Simulation summary

## Rb₂PtTe₂ (No. 12), Fe substitutional on Pt, substitution level 1/7
r2SCAN+rVV10 results
remark: doubtful: it includes the strain energy of another functional's geometry
substitution energy: 1.45 eV

## Cu₃AsS₄ (No. 215), Cd substitutional on As, substitution level 1/4
r2SCAN+SOC results
substitution energy: -0.93 eV